| formula | symmetry | system | experimental value | functional | remark | result |
|---|---|---|---|---|---|---|
| monoclinic YGaN$_{2}$ | No. 10 | on the lattice of ScGaN2 | - | PBEsol | doubtful | mean electronic relative permittivity 9.134; long-wavelength refractive index (mean over directions) 3.022 |
| tetragonal ordered Zn$_{0.5}$Cd$_{0.5}$S | No. 115 | - | - | r2SCAN+D4 | - | static dielectric constant 8.8 |
| trigonal KAgHfF$_{6}$ | No. 149 | - | - | PBEsol | - | elastic constant C33 19.43 GPa; elastic constant C44 10.10 GPa; Poisson's ratio (Hill average) 0.343; longitudinal speed of sound in a polycrystal 2.717 km/s; transverse speed of sound in a polycrystal 1.328 km/s; elastic Debye temperature 167.8 K |
| tetragonal FePt$_{2}$Rh | No. 119 | at 4 GPa | - | PBEsol | - | lowest optical phonon at the zone centre (negative if imaginary) 126.7 cm⁻¹ |
| orthorhombic TaTi$_{3}$Si$_{2}$Ge$_{2}$ | No. 47 | - | - | r2SCAN | - | lattice constant a 3.635 Å; lattice constant b 4.558 Å; lattice constant c 7.494 Å; density 7.035 g/cm³; mean distance to the nearest neighbour 2.602 Å |
| lonsdaleite Si | - | - | a = 3.8, c = 6.28 Å (δ, hP4, metastable, decompressed from β-Si); Si (Fd-3m): density = 2.3 g/cm³ (298 K, rounded value) | r2SCAN | - | lattice constant a 3.829 Å; lattice constant c 6.336 Å; density 2.318 g/cm³; mean distance to the nearest neighbour 2.351 Å; shortest distance from Si to its first shell of neighbours 2.351 Å; longest distance from Si to its first shell of neighbours 2.369 Å |
| tetragonal Al$_{4}$GeSb$_{2}$Te | No. 121 | - | - | PBEsol | doubtful | static dielectric constant 13.8 |
| tetragonal TaPd$_{2}$Ni | No. 123 | - | - | vdW-DF2 | without LO-TO splitting | highest zone-center phonon frequency 190 cm⁻¹ |
| K4Cu4SeS3 | Imm2 | - | - | v2-sregTM | - | calculated band gap 0.44 eV |
| hexagonal GaAl$_{2}$P$_{3}$ | No. 186 | - | - | HSE06 | - | volume 20.4 Å³ per atom |
| rhombohedral Al$_{4}$C$_{3}$ | - | +0.75% biaxial strain in the (11-20) plane | - | HSE06 | - | calculated smallest direct gap 2.888 eV |
| tetragonal Ge$_{3}$Si$_{2}$C | No. 119 | at 2.5 GPa | - | PET-OMAD-S (machine-learned potential) | - | volume 17.4 Å³ per atom |
| hexagonal CoGe$_{2}$ | No. 189 | - | - | PBEsol | doubtful | spin polarisation near the Fermi level -26.45 % |
| α-GaTe | - | +4.5% uniaxial strain along [010] | - | r2SCAN+D3(BJ) | - | energy relative to the unstrained cell 11.72 meV/atom; uniaxial stress, positive in tension 2.632 GPa |
| AlN | - | +0.75% shear strain between [0001] and [1-100] | - | PBEsol | - | energy relative to the unstrained cell 0.205 meV/atom; shear stress 0.831 GPa |
| tetragonal Ti$_{3}$MoNi$_{2}$ | No. 123 | - | - | HSEsol | - | calculated band gap 0.00 eV |